First-principles data

An In atom (bonded to 6 O; 3.92 Å from the defect) at an O vacancy holding one H (charge +1; as H on metal; the missing O was bonded to 3 In and 1 Ga; nearest metals In at 2.0 Å, In at 2.1 Å, Ga at 2.1 Å, In at 2.7 Å and Ga at 3.7 Å) in amorphous InGaO_x (In/Ga = 3/1) was studied in DFT-r2SCAN (remark: such values missed their lab check, which had only other elements; a learned potential made the glass; the sign means little, as η is near 1), where its quadrupole coupling C_Q of ¹¹⁵In equals -175 MHz and its field-gradient asymmetry η equals 0.95.

Within r2SCAN ΔSCF on r2SCAN+rVV10 geometries, a C atom (in C12H29N3Ta; bonded to N and 3 C) of the adsorbed product of the step O-H* + Ta(NtBu)(NEt2)3 → O-Ta(NtBu)(NEt2)2* + HNEt2 on hydroxylated hexagonal La2O3(0001), with 10.0 OH per nm² (coverage 0.83 per nm²) (remark: not checked against measurements; one of several forms of this termination; the surface is metastable, as it has a lower form; the product may have lower forms; a little less sure, as it converged slowly) is found to have a core-level C 1s binding-energy shift (relative to C bonded to N and 3 C in gaseous Ta(NtBu)(NEt2)3) of -1.41 eV and a final-state (screening) part of the C 1s shift (relative to C bonded to N and 3 C in gaseous Ta(NtBu)(NEt2)3) of -0.79 eV.

Sb_Si–Pt_Si in elemental silicon-I (net spin 1 μB at charge 0 and 0 μB at charge -1) was studied in HSE06 + one-dimensional multiphonon theory (remark: the spin is unsure; such values missed their lab check badly, and real capture can be far faster), where its direct multiphonon capture cross-section at 300 K (electron capture at charge 0) equals 3.6e-15 cm², its direct multiphonon capture cross-section at 150 K (electron capture at charge 0) equals 2.8e-15 cm², its direct multiphonon capture cross-section at 450 K (electron capture at charge 0) equals 4.2e-15 cm², its direct multiphonon capture coefficient at 300 K (electron capture at charge 0) equals 7.5e-08 cm³/s and its activation energy of the capture cross-section near 300 K (electron capture at charge 0) equals 0.01 eV.

Within r2SCAN+rVV10//rev-vdW-DF2, the reaction C2H5* → CH3CH* + H* on Al-terminated Al3Ti(110) precovered with 10.7 C per nm² (1.4 nm² cell) (remark: the same calculation in rev-vdW-DF2 missed its lab check on clean surfaces' barriers; the layer has a lower arrangement that the search missed; the barrier may be too high, as the path starts above the reactants' lowest state; the surface itself rearranges; counts from the reactant's rearranged layer; the top may be too high, as its layer is in a higher form than the reactant's; may include a further rebuilding of the surface) is found to have an energy of the transition state less that on the clean surface, both relative to the gas of -0.33 eV.

Within r2SCAN on r2SCAN+rVV10 geometries, 2H-phase MoTe2 (P63/mmc) with 6.25% substitution of I for Te (dopant density 1.6×10²¹ cm⁻³) (bulk layered crystal, periodic array of neutral dopants, at the undoped r2SCAN+rVV10 lattice, site symmetry 3m, no spin-orbit coupling) (remark: not checked against measurements; another form is close in energy, and other methods may prefer it; its carriers are neither clearly free nor bound) is found to have an energy of the conduction valley at K relative to the band edge (undoped host) of 0.139 eV, a depth of the valence valley at K below the valence band edge (undoped host) of 0.071 eV and a change on doping in the depth of the valence valley at K below the valence band edge of -0.137 eV.

cubic hafnium(III) nitride (HfN) in Fm-3m, cubic (in tension along [111], other stresses relaxed) was studied in DFT-PBEsol, where its true tensile stress (at 1% tensile strain) equals 3.32 GPa, its true tensile stress (at 2.5% tensile strain) equals 8.17 GPa, its true tensile stress (at 5% tensile strain) equals 15.8 GPa, its true tensile stress (at 7.5% tensile strain) equals 23.5 GPa, its true tensile stress (at 10% tensile strain) equals 31.3 GPa and its true tensile stress (at 12.5% tensile strain) equals 39.1 GPa.

The reaction Ga(CH3)3(g) → Ga(CH3)2* + CH3* (dissociative adsorption) at the two atoms of one dimer (bare Ge and bare Ge) on otherwise Cl-covered Ge(001) with a (2×1) reconstruction (2.56 nm² cell) was studied in RPBE//r2SCAN+rVV10 (remark: not checked against measurements), where its reaction energy (from the separated reactants to the product) equals -1.26 eV.

Li_i–Fe_Ga in α-gallium mononitride (charge 0, spin 2, about Cs symmetry, nucleus: Ga with 4 N at 1.91 to 1.96 Å, 3.06 Å from the atom with the most spin, mean of 2 alike) was studied in DFT-HSE06, where its quadrupole coupling eQVzz/h of ⁶⁹Ga equals -8.00 MHz, its field-gradient asymmetry η equals 0.62, its net spin on the atom (in its Voronoi cell) equals 0.009 electrons, its net s spin on the atom (in its PAW sphere) equals 0.002 electrons, its net p spin on the atom (in its PAW sphere) equals 0.003 electrons and its net d spin on the atom (in its PAW sphere) equals 0.003 electrons.

Within RPBE on r2SCAN geometries, one impact of a neutral 25 eV F atom on bare (100)-oriented TiN surface (incident along the normal, aimed at a point 0.1 Å from the highest Ti atom, on a line that passes 0.10 Å from Ti 0.2 Å below the top and 0.10 Å from N 2.2 Å below the top, slab at 0 K, at the moment of the greatest force on the projectile) (remark: not checked against measurements; one trajectory, not a mean) is found to have a potential energy (relative to the slab at rest and the projectile far away) of 20.00 eV.

Within PW6B95-D3(BJ)//ωB97X-D3(BJ), gas-phase ligand exchange between In(CH3)3 and TiCl4 to form In(CH3)2Cl and Ti(CH3)Cl3 (remark: not checked against measurements) is found to have a reaction enthalpy at 298 K of -9.2 kJ/mol.

Within PBEsol (partly with r2SCAN force constants) + T-matrix and Boltzmann transport, the point defect O_Sb in cubic aluminium antimonide (charge +1, O relaxed off the site, no free-carrier scattering, 1e20 defects/cm³) (remark: the same calculation in r2SCAN missed its lab check on dopants that give free carriers; the defect's scattering is probably a little low) is found to have a mean phonon-defect scattering rate (0.5 THz) of 0.71 ns⁻¹, a mean phonon-defect scattering rate (1 THz) of 19 ns⁻¹, a mean phonon-defect scattering rate (1.5 THz) of 110 ns⁻¹, a mean phonon-defect scattering rate (2 THz) of 110 ns⁻¹ and a mean phonon-defect scattering rate (3 THz) of 200 ns⁻¹.

An O atom (bonded to 1 In, 1 Ga and 2 Zn; 3.78 Å from the defect) at an O vacancy (charge +2; the missing O was bonded to 1 In and 2 Ga; nearest metals Ga at 2.0 Å, In at 2.1 Å, In at 2.8 Å, Ga at 3.0 Å and Ga at 3.1 Å) in amorphous InGaZnO4 (cooled at 270 K/ps) was studied in DFT-r2SCAN (remark: such values missed their lab check; a learned potential made the glass), where its quadrupole coupling C_Q of ¹⁷O equals -1.08 MHz and its field-gradient asymmetry η equals 0.73.

NH3* decomposition to NH2* + H* over Mo(110) in the presence of coadsorbed ethylcyclopentadienyl (EtCp) at 2.3 nm⁻² (1.75 nm² cell) was studied in rev-vdW-DF2 (remark: this method missed its lab check on clean surfaces' barriers; the clean surface's cell may differ in width), where its energy of the transition state less that on the clean surface, both relative to the gas equals 0.38 eV.

Within DD-RSH-CAM, Re on Zn's site in Zn4SeS3 in P-43m (an ordered alloy) is found to have a distance from the Re atom to its nearest neighbour, S (charge 0) of 2.42 Å, a displacement of the Re atom from the lattice site (charge 0) of 0.21 Å, a distance from the Re atom to its nearest neighbour, S (charge -1) of 2.38 Å and a displacement of the Re atom from the lattice site (charge -1) of 0.53 Å.

C on O's site next to interstitial H in HfZrO4 in Pc (on the O site with 2 Hf + 2 Zr neighbours at a mean 2.19 Å, net spin 1 μB at charge 0 and 0 μB at charge -1, in a metastable form at charge 0) was studied in HISS (remark: one charge is never the lowest (negative U); the host also self-traps holes; such values missed their lab check), where its vertical emission energy if radiative (hole capture at charge -1) equals 2.02 eV and its vertical photoionization energy (hole release from charge 0) equals 4.29 eV.

Within rev-vdW-DF2, Ru(cymene)(chd) adsorbed on Ru(10-15) precovered with 5.9 NH per nm² (1.69 nm² cell, chd: 1,3-cyclohexadiene, cymene: p-cymene) (remark: the layer rearranges into a higher form than its reference, and a lower one may exist; an adsorbate's ring lies on the surface, and has nearly left its metal; an adsorbed state may be short-lived; the search may have missed a lower arrangement of the layer) is found to have a shortest bond from adsorbate Ru to surface Ru of 2.48 Å, a shortest bond from adsorbate C to surface Ru of 2.13 Å, a longest C-C bond length within the adsorbate of 1.54 Å and a longest Ru-C bond length within the adsorbate of 2.31 Å.